Computed values

Compound	Space group	System	Method	Remark	Result
orthorhombic In4AuSb2As3	Imm2	-	HSE06	-	density of states within about 0.4 eV of the Fermi level 0.362 states/eV per atom; energy of mixing from In4AuSb5 and In4AuAs5 in the Imm2 structure 3.409 meV/atom
Cd4HgO5	I4/m	-	LDA	-	bulk modulus 162 GPa
tetragonal ordered Mg0.5Zn0.5S	P-4m2	-	LAK	doubtful: it includes the strain energy of another functional's geometry	formation energy -1.40 eV/atom
tetragonal Ti-Pd-Rh-Ga compound TiPdRhGa	I-4m2	-	PET-OMAD-S (machine-learned potential)	-	shear modulus (Hill average) 66.12 GPa; Young's modulus (Hill average) 176.8 GPa; elastic constant C11 227.9 GPa; elastic constant C12 159.0 GPa; elastic constant C13 149.1 GPa; elastic constant C33 252.9 GPa
rhombohedral CdMn2SnO6 (cadmium manganese tin oxide)	R3	-	PBEsol	-	lowest optical phonon at the zone centre (negative if imaginary) 111.9 cm⁻¹
Cd4SnGeO8	C2/m	+1.5% biaxial strain in the (010) plane	HSE06	without LO-TO splitting	highest zone-center phonon 636 cm-1
Mg2TiO4	C2/m	on the lattice of Mg2ZrO4	GW (G0W0@r2SCAN)	-	calculated band gap 4.53 eV
monoclinic Y2Ge2O7	C2/m	-	PBEsol	without LO-TO splitting	highest zone-center phonon 934 cm-1
orthorhombic ordered Mg0.25Cd0.75O	Pmmm	-	PBEsol	without LO-TO splitting	highest zone-center phonon 478 cm-1
tetragonal Ir-Cu-Al compound IrCuAl2	P4/mmm	-	LDA	-	formation energy -0.58 eV/atom
orthorhombic ordered Mg0.25Cd0.75Se0.5Te0.5	Amm2	-	r2SCAN	-	volume 31.4 Å³/atom
hexagonal Y-Ag-Al compound YAg2Al3	P6/mmm	-	BLYP	-	density of states within about 0.2 eV of the Fermi level 0.304 states/eV per atom
orthorhombic AlBP2	Pmn21	+2.4% strain along the [001] axis, no transverse cell relaxation	PBEsol	-	energy relative to the unstrained cell 6.025 meV/atom; uniaxial stress, positive in tension 5.139 GPa
monoclinic ordered MgSe0.125S0.125Te0.75	Pm	-	PBEsol	-	longitudinal speed of sound in a polycrystal 3.934 km/s; transverse speed of sound in a polycrystal 1.832 km/s; elastic Debye temperature 195.9 K
rhombohedral InGa5Sb6 (indium gallium antimonide)	R3	(0001)-plane biaxial strain: +1%	HSE06	-	volume 30.3 Å³/atom
hexagonal Sc3Pd2Ga3Si (scandium palladium gallium silicide)	P-62m	-	HSE06	-	elastic constant C44 56.02 GPa; Poisson's ratio (Hill average) 0.277; longitudinal speed of sound in a polycrystal 5.468 km/s; transverse speed of sound in a polycrystal 3.039 km/s; elastic Debye temperature 388.6 K